Computed values

Al + Br dissociation channel of the isolated AlBr molecule by PBE0-D3(BJ)//ωB97X-D3(BJ) (remark: not checked against measurements) → ΔE_diss(0 K) 4.45 eV
the gas-phase dissociation tBu-dad → (CH3)3CNCHCNC(CH3)3 + H, parent molecule: 1,4-di-tert-butyl-1,4-diazabutadiene by ωB97M-V//ωB97X-D3(BJ) (remark: not checked against measurements) → ΔE_diss(0 K) 3.98 eV
unimolecular decomposition of TiCl(NH₂)₂(g) to Ti(NH₂)₂(g) and Cl(g) by PBE0-D3(BJ)//ωB97X-D3(BJ) (remark: not checked against measurements) → ΔE_diss(0 K) 5.00 eV
gas-phase dissociation HfCpMe2 → HfMe2 + Cp by r2SCAN-D4//ωB97X-D3(BJ) (remark: not checked against measurements; the spin-orbit correction may lower a closed shell slightly too much) → ΔE_diss(0 K) 4.42 eV